{"formula": "hexagonal YHfPt4Ga2", "sg": "#187", "xc": "DFT-r2SCAN", "density of states at the Fermi level with spin-orbit coupling [per eV per atom]": 0.43}
{"formula": "orthorhombic Y3Pt", "sg": "#63", "xc": "DFT-r2SCAN", "density of states at the Fermi level with spin-orbit coupling [per eV per atom]": 0.99, "cohesive energy Ec including the spin-orbit interaction [eV/atom]": 5.06}
{"formula": "hexagonal Ti5FeSb3", "sg": "#193", "xc": "DFT-r2SCAN", "density of states at the Fermi level with spin-orbit coupling [per eV per atom]": 0.71}
{"formula": "hexagonal Ca3PdIn3Sn2", "sg": "#189", "xc": "DFT-r2SCAN", "density of states at the Fermi level with spin-orbit coupling [per eV per atom]": 0.27}
{"formula": "monoclinic BaPt2Al3", "sg": "#12", "xc": "DFT-r2SCAN", "density of states at the Fermi level with spin-orbit coupling [per eV per atom]": 0.38}
{"formula": "La2Rh3IrSi4", "sg": "P-4m2", "xc": "DFT-r2SCAN", "density of states at the Fermi level with spin-orbit coupling [per eV per atom]": 0.61, "cohesive energy Ec including the spin-orbit interaction [eV/atom]": 5.93}
{"formula": "cubic Y12Co6Pb", "sg": "#204", "xc": "DFT-r2SCAN", "density of states at the Fermi level with spin-orbit coupling [per eV per atom]": 0.51}
{"formula": "Ta4Nb4Mo", "sg": "I4/mmm", "xc": "DFT-r2SCAN", "density of states at the Fermi level with spin-orbit coupling [per eV per atom]": 1.16}
{"formula": "V4Ru3Ir", "sg": "Pmmm", "xc": "DFT-r2SCAN", "density of states at the Fermi level with spin-orbit coupling [per eV per atom]": 1.09, "cohesive energy Ec including the spin-orbit interaction [eV/atom]": 5.73}
{"formula": "tetragonal BaPdAuIn2", "sg": "#129", "xc": "DFT-r2SCAN", "density of states at the Fermi level with spin-orbit coupling [per eV per atom]": 0.44}
{"formula": "monoclinic Ba2PdSb2", "sg": "#12", "xc": "r²SCAN+rVV10", "density of states at the Fermi level with spin-orbit coupling [per eV per atom]": 0.52}
{"formula": "orthorhombic ZrRhPtCu", "sg": "#47", "xc": "DFT-r2SCAN", "density of states at the Fermi level with spin-orbit coupling [per eV per atom]": 0.18, "cohesive energy Ec including the spin-orbit interaction [eV/atom]": 5.76}
{"formula": "monoclinic Ba8Mg2Au", "sg": "#12", "xc": "DFT-r2SCAN", "density of states at the Fermi level with spin-orbit coupling [per eV per atom]": 0.81}
{"formula": "tetragonal BaIr2GaSi", "sg": "#129", "xc": "DFT-r2SCAN", "density of states at the Fermi level with spin-orbit coupling [per eV per atom]": 0.35}
{"formula": "monoclinic YAu6Ga2", "sg": "#12", "xc": "DFT-r2SCAN", "density of states at the Fermi level with spin-orbit coupling [per eV per atom]": 0.36}
{"formula": "rhombohedral CoIr", "sg": "#166", "xc": "DFT-r2SCAN", "density of states at the Fermi level with spin-orbit coupling [per eV per atom]": 1.11, "cohesive energy Ec including the spin-orbit interaction [eV/atom]": 5.47}
{"formula": "orthorhombic Mg6ZnBi", "sg": "#38", "xc": "DFT-r2SCAN", "density of states at the Fermi level with spin-orbit coupling [per eV per atom]": 0.35}
{"formula": "rhombohedral BaPt3In4", "sg": "#166", "xc": "DFT-r2SCAN", "density of states at the Fermi level with spin-orbit coupling [per eV per atom]": 0.45}
{"formula": "monoclinic CaBi2RhO6", "sg": "#14", "xc": "DFT-r2SCAN", "density of states at the Fermi level with spin-orbit coupling [per eV per atom]": 0.23}
{"formula": "orthorhombic Th4Pt3Au", "sg": "#44", "xc": "DFT-r2SCAN", "density of states at the Fermi level with spin-orbit coupling [per eV per atom]": 0.63}
{"formula": "tetragonal GdPdAuSi2", "sg": "#119", "xc": "DFT-r2SCAN", "density of states at the Fermi level with spin-orbit coupling [per eV per atom]": 0.30}
{"formula": "monoclinic FeVTe3", "sg": "#11", "xc": "r²SCAN+rVV10", "density of states at the Fermi level with spin-orbit coupling [per eV per atom]": 0.21}
{"formula": "Np2Rh3Pt3", "sg": "Pmmm", "xc": "DFT-r2SCAN", "density of states at the Fermi level with spin-orbit coupling [per eV per atom]": 1.06}
{"formula": "trigonal Ti6Sn2N", "sg": "#164", "xc": "DFT-r2SCAN", "density of states at the Fermi level with spin-orbit coupling [per eV per atom]": 0.66}